V_O with added F near the a-La$_{2}$O$_{3}$/a-SiO$_{2}$ interface, a-La$_{2}$O$_{3}$ side of interface 1, d = 3.1 Å | DFT (r2SCAN) (remark: one site in one model; shallow levels aren't counted) | energetically favored charge state with the Fermi level at the top of the valence band of amorphous La$_{2}$O$_{3}$ 1 e | q at E$_{F}$ = E$_{CBM}$ of amorphous La$_{2}$O$_{3}$ -1 e